DFT results

Compound, Space group, Functional, C44 [GPa], Hill-averaged Poisson ratio, Longitudinal sound speed in the polycrystalline material [km s⁻¹], Transverse acoustic velocity v_T in polycrystalline form [km s⁻¹], Elastic-constant Debye temperature T_D [K]
Ta₂V intermetallic, I4/mmm, PET-OMAD-S (machine-learned potential), 24.74, 0.414, 3.898, 1.490, 199.2